a-InGaZnO$_{4}$ (cooling rate 3 K/ps), Ga atom (bonded to 4 O; 3.47 Å from the defect) at an O vacancy holding one H (charge +1; as H on metal; the missing O was bonded to 3 In; nearest metals In at 1.9 Å, In at 2.2 Å, In at 2.3 Å, Ga at 2.9 Å and Ga at 3.5 Å) | r2SCAN (remark: not checked against measurements; a learned potential made the glass; without the cell's charged background, about 0.2 eV higher per unit of positive charge; with the core hole its sign may differ) | initial-state chemical shift of the Ga 1s binding energy from its mean in the defect-free film 0.01 eV | initial-state gallium 1s core-electron binding energy minus that of the same atom without the defect 0.00 eV